First-principles data

According to r2SCAN meta-GGA, Ga1 In2 N3 (Cm, monoclinic) has an E_f of -0.26 eV per atom.

At the G0W0 with spin-orbit coupling level, Be4 Mg3 Te7 (C2, monoclinic) shows a computed electronic band gap of 3.26 eV.

According to the study of a defect (r2SCAN+rVV10, against HSE06's band edges, with one trapped carrier's self-interaction removed), an As_Se center in zinc diselenite (Pbcn, orthorhombic) has a dopant formation energy ΔEf at EF = E_VBM + Eg/2 of 0.61 eV.

At the r2SCAN meta-GGA level, GaAlN2 (Cmmm) shows a mass density of 4.56 g cm⁻³, an energy above the convex hull of competing phases of 51 meV atom⁻¹ and a cohesive energy of 5.09 eV per atom.

At the r2SCAN+rVV10 level, B3 Nb2 Sb1 (Cmcm, orthorhombic) shows an E_f of -0.61 eV per atom.

At the HSE06 hybrid DFT level, MgZnBe2Te4 (Pc) (carriers: holes) shows a minimum effective mass of holes over all directions at the HSE06 level of 0.38 m0, a HSE06 hole effective mass along the heaviest direction of 0.99 m0, an assured hole DOS mass mdh calculated with the HSE06 hybrid functional of 0.49 m0, a HSE06 hole complexity factor of 0.9, an assured p-type complexity factor at the HSE06 level of 0.9 and a minimum vertical separation between the two highest valence bands near the VBM (HSE06) of 0.06 eV.

According to HSE06 hybrid DFT, F2 In2 O4 Si1 (Pnma, orthorhombic) has a computed electronic band gap of 4.46 eV.

At the r2SCAN meta-GGA level, Al1 Co4 Fe3 (Im-3m, cubic) shows a shear modulus of 121 GPa and a Young's modulus of 302 GPa.

According to r2SCAN meta-GGA, Au8 Ge4 Mg9 Pt1 Sn5 (I-4m2, tetragonal) has a net magnetic moment μ of 0.00 μB per atom.

At the r2SCAN meta-GGA level, the (10-12) surface of Zr2Sn (P-62m) shows a γ_surf of 1.69 J m⁻².

At the r2SCAN+D4 level, the (01-11) surface of Ra2S (P-3m1) shows a γ_surf of 0.30 J m⁻².

At the r2SCAN+rVV10 level, Cd1 Cu1 Li1 S2 Se2 Si1 (C2, monoclinic) shows a shear modulus of 22 GPa and a Young's modulus of 57 GPa.